Calculated properties

r²SCAN+U run on Na₃V₃O₈ in P-3, trigonal finished: heat of formation = -2.38 eV/atom
DFT-r2SCAN run on Ho₂W₂C₃(001) surface in C2/m, monoclinic finished: E_surf = 2.11 J/m²
DFT-HSE06 run on LiTmSiO₄ in Pnma, orthorhombic (remark: 4f levels left out) finished: calculated smallest direct gap = 6.76 eV, calculated energy gap including spin-orbit interaction = 6.73 eV
DFT-r2SCAN run on TaRu2 in Pnma, (111) surface finished: E_vac − E_F = 3.98 eV